DFT results

underdense amorphous InGaZnO$_{4}$ of density 4.75 g/cm³, Zn atom (bonded to 4 O; to 5 O without the defect; 2.59 Å from the defect) at an O vacancy holding one H (charge -1; as H on metal; the missing O was bonded to 2 In, 1 Ga and 1 Zn; nearest metals Ga at 1.7 Å, Zn at 2.6 Å, In at 2.6 Å, In at 3.0 Å and Zn at 3.4 Å) / LAK on r2SCAN geometries (remark: such values missed their lab check; a learned potential made the glass; it may ionize in a larger cell; metals trap two of the electrons, and in HSE06 such forms are almost never as stable as charge +1; includes a lasting rearrangement of the glass; the sign means little, as η is near 1) / ⁶⁷Zn NQCC (C_Q) -40.8 MHz